DFT results

When substitutional P on the O site in trigonal barium bismuth oxide BaBi2O6 (P-31m) (sublattice concentration 1/18) is calculated with r2SCAN+D3(BJ)-ATM, the substitution energy is 2.09 eV. When a neutral vacant Al site (site 2 of 3) in tetragonal Rh-Pt-Al compound Rh4PtAl5 (P4/mmm) (simulation box of 40 atoms) is calculated with rev-vdW-DF2, the density of states within about 0.4 eV of the Fermi level is 0.308 states/eV per atom. When substitutional Hg on the Tl site in rhombohedral thallium tin bromide TlSnBr3 (R3c) (sublattice concentration 1/6) is calculated with RS-DDH, the theoretical widest gap near the Fermi level is 1.114 eV and the theoretical gap between filled and empty levels is 0.000 eV. When a neutral vacant Pt site (next to 4 Ni, 6 Pt and 2 Si) in orthorhombic platinum nickel silicide Pt5Ni2Si (Pbam) (simulation box of 32 atoms) is calculated with r2SCAN+rVV10, the density of states within about 0.4 eV of the Fermi level is 0.701 states/eV per atom, the spin polarisation near the Fermi level is -44.82 %, the net spin moment of the cell is 10.69 μB and the largest spin moment on one atom is 1.104 μB. We ran r2SCAN meta-GGA on substitutional Ga on the Ge site in trigonal tantalum digermanide (TaGe2) (P3_212) (sublattice concentration 1/18) and found that its density of states within about 0.4 eV of the Fermi level is 0.299 states/eV per atom. When W substituting for Ta in AlB2-type TaB2 (P6/mmm) (1 in 8) is calculated with optB86b-vdW, the density of states within about 0.4 eV of the Fermi level is 0.323 states/eV per atom. We ran HSE06 hybrid DFT on Pb3Se2S (Cmcm) and found that its formation energy is -0.53 eV/atom. We ran DFT (PBEsol) on monoclinic InAlBSb3 (Cm) and found that its volume is 26.5 Å³/atom. When the (110) surface of Heusler TiPd2Sn (9.0 Å thin film) is calculated with r2SCAN+D3(BJ), the work function is 4.41 eV. When monoclinic Tl3SbAs2Te6 (C2/m) is calculated with SevenNet-l3i5 (machine-learned potential), the volume is 32.7 Å³/atom. We ran PET-MAD-S 1.6 (machine-learned potential) on orthorhombic yttrium tin germanide Y3SnGe3 (Cmcm) and found that its shear modulus (Hill average) is 42.98 GPa, its Young's modulus (Hill average) is 106.0 GPa, its highest zone-centre vibration of the computed cell is 207.7 cm⁻¹, its energy of mixing from Y3Ge4 and Y3Sn4 in the Cmcm structure is -21.36 meV/atom, its Poisson's ratio (Hill average) is 0.233 and its longitudinal speed of sound in a polycrystal is 4.484 km/s. We ran DFT (PBEsol) on substitutional Hg on the In site (site 1 of 4) in rhombohedral In4Al3PAs6 (R3m) (sublattice concentration 1/12) (remark: doubtful: it relaxed to a cell whose proportions differ from the given one's by over 8%) and found that its net spin moment of the cell is 0.151 μB and its largest spin moment on one atom is 0.020 μB. When substitutional Se on the Mg site in akimotoite (magnesium metasilicate) (sublattice concentration 1/14) is calculated with r2SCAN meta-GGA (remark: doubtful: a label or description may not fit the structure that was computed), the mean distance from the doped site to its 6 nearest neighbours is 2.405 Å. We ran r2SCAN+D3(BJ)-ATM on Mg substituting for Ti in TiAu2 (I4/mmm) (20% Mg) and found that its density of states within about 0.4 eV of the Fermi level is 0.467 states/eV per atom, its net spin moment of the cell is 0.000 μB and its largest spin moment on one atom is 0.000 μB. When the (11-20) surface of Ti2CAs (R-3m) (4.8 Å film) is calculated with r2SCAN+SOC (remark: doubtful: it includes the strain energy of another functional's geometry), the surface energy is 2.04 J/m2. When substitutional Sc on the Y site in tetragonal Y-Cu-Ga compound YCu2Ga2 (I4/mmm) (sublattice concentration 1/5) is calculated with HSE06 hybrid DFT, the density of states within about 0.4 eV of the Fermi level is 0.390 states/eV per atom.